Computed values

At the PET-OMat-S (machine-learned potential) level, Mo2Ag2NiAl3 in P4mm shows a ΔHf of 0.08 eV/atom.